Calculated properties

When BiTaO4 (phase not stated) is measured, the band gap is 2.7 eV.
Task: estimate the HSE06@PBE result for orthorhombic BiTaO4 (bismuth orthotantalate) in Cmmm.
Answer: calculated bandgap energy 3.1 eV